DFT results

S occupying Si sites at the coincidence-lattice interface of tetragonal WSi2(110) against Ta-terminated TaN(0001) (WC structure) (substituting for Si 1.1 Å from the interface plane, one solute atom per 0.71 nm², matched at 4:9 surface cells, rotated by 0.2°, TaN strained by 3.1% and 2.3%) was studied in DFT (r2SCAN) (remark: not checked against measurements; an idealized interface, with no sites tried inside the TaN), where its ΔE_seg from a substitutional site in bulk WSi2 (negative = attractive) equals -0.64 eV.
P substituting for Si at the coincidence interface of tetragonal WSi2(110) with Si-terminated 3C-SiC(111) (one solute atom per 0.71 nm², matched at 4:9 surface cells, rotated by 0.2°, SiC strained by -1.7% and -2.5%) was studied in DFT (r2SCAN) (remark: not checked against measurements; an idealized interface, with no sites tried inside the SiC), where its E_seg at the most stable segregation site, relative to a substitutional site in bulk WSi2 (negative if bound) equals -1.16 eV.
Al-for-W substitution at the (103)[010] symmetric tilt grain boundary in WSi2 with the C11b structure (substituting for W 2.0 Å from the boundary plane, one solute atom per 1.00 nm²) was studied in DFT (r2SCAN) (remark: not checked against measurements), where its ΔE_seg from a substitutional site in bulk WSi2 (negative = attractive) equals -0.84 eV.
Cu substituting for W at the coincidence interface of tetragonal WSi2(110) with N-terminated TiN(111) (one solute atom per 0.71 nm², matched at 4:9 surface cells, rotated by 0.2°, TiN strained by 1.2% and 0.4%) was studied in DFT (r2SCAN) (remark: not checked against measurements; an idealized interface, with no sites tried inside the TiN; the solute relaxes over 1 Å off that site), where its E_seg at the most stable segregation site, relative to a substitutional site in bulk WSi2 (negative if bound) equals -2.72 eV.